First-principles data

| formula | case | functional | remark | result |
|---|---|---|---|---|
| first transition state in the aqueous cleavage of the Si-Si bond of SiH(SiH3)2-SiH3 (a cluster model of silicon) by F⁻ | 3 further explicit waters, etchant at 1 mol/L, direct path with no adduct; at this point: Si-F forms, Si-O forms and Si-Si breaks | B3LYP-D4/C-PCM | - | Si-Si bond distance (bond to the leaving group) 4.085 Å; imaginary-mode frequency ν$_i$ (magnitude) 60 cm^-1 |
| the reaction 14 Mo(s) + Mo(CO)6(g) → 6 Mo2C(s) + 3 MoO2(s) | - | r2SCAN+rVV10//rev-vdW-DF2 | this method missed its lab check, putting depositions too far uphill | reaction energy without zero-point or thermal corrections -13.41 eV; Gibbs free energy of reaction at 200 °C and 1 bar partial pressure of each gas -11.72 eV; Gibbs free energy of reaction at 300 °C and 1 bar partial pressure of each gas -11.31 eV; Gibbs free energy of reaction at 400 °C and 1 bar partial pressure of each gas -10.93 eV |